| formula | space group | case | theory | result |
|---|---|---|---|---|
| gaseous TiEt4⁺ | - | doublet, rearranged, cation of: tetraethyltitanium | ωB97X-D3(BJ) | shortest Ti-C distance 2.023 Å |
| carbon | Fd3̄m | substitutional aluminum atom next to a carbon interstitial, charge -2, spin 1/2, about Cs symmetry, nucleus: C with 4 C at 1.50 to 1.56 Å, 2.17 Å from the atom with the most spin, mean of 2 alike | DD-PBE0 on HSE06 geometries | isotropic ¹³C hyperfine coupling a 42.8 MHz; axial ¹³C hyperfine coupling b (A∥ = a + 2b) 3.45 MHz; net spin on the atom (in its Voronoi cell) 0.033 electrons |